[r2SCAN+rVV10] 2D heterostructure CaI2/SbI3: interlayer binding energy = 8.18 meV Å⁻², interlayer distance d = 3.84 Å, interface dipole potential step = -0.0265 eV
[r2SCAN+rVV10] 2D heterostructure MgCl2/PtSeS: interlayer binding energy = 10.8 meV Å⁻², interlayer distance d = 3.35 Å, interface dipole potential step = -0.125 eV
[r2SCAN+rVV10] WS2 on Mo0.5W0.5S2: interlayer binding energy = 17.9 meV Å⁻², interlayer distance d = 3.40 Å, interface dipole potential step = -0.0217 eV
[r2SCAN+rVV10] 2D heterostructure MoSSe/PtS2: interlayer binding energy = 16.2 meV Å⁻², interlayer distance d = 3.46 Å, interface dipole potential step = -0.0940 eV
[r2SCAN+rVV10] 2D heterostructure CdBr2/WSeTe: interlayer binding energy = 12.6 meV Å⁻², interlayer distance d = 3.74 Å, interface dipole potential step = -0.0459 eV
[r2SCAN+rVV10] 2D heterostructure PbI2/PdS2: interlayer binding energy = 11.0 meV Å⁻², interlayer distance d = 3.43 Å, interface dipole potential step = -0.0554 eV
[r2SCAN+rVV10] CdBr2 on ZrSSe: interlayer binding energy = 11.2 meV Å⁻², interlayer distance d = 3.48 Å, interface dipole potential step = -0.0785 eV
[r2SCAN+rVV10] 2D heterostructure SnO/MoSe2: interlayer binding energy = 13.3 meV Å⁻², interlayer distance d = 3.80 Å, interface dipole potential step = -0.106 eV